Computed values

Within HSE06 hybrid DFT, Cl₆CsNa₂Ti [P1] is found to have a computed E_g (direct) of 2.79 eV.
Within r2SCAN meta-GGA, AlY₅Zn₄ [P4/mmm] is found to have a bulk modulus B_0 of 66 GPa.